We ran HSE06-D3(BJ)//r2SCAN+rVV10 with a ωB97M-V cluster correction on the reaction O-WCl4* + N2H4 → O-WCl3(NHNH2)* + HCl (co-reactant's ligand exchange; following O-H* + WCl5 → O-WCl4* + HCl; the grafted W is bonded to one O and one OH of the surface) on α-cristobalite SiO$_2$(101) with single silanols (one OH per surface Si) at 4.9 per nm² (1.63 nm² supercell) (remark: r2SCAN+rVV10 missed its lab check on barriers; the saddle may be that of another motion) and found that its activation barrier (from the adsorbed state) is 1.30 eV and its transition-state energy (relative to the separated reactants) is -0.47 eV.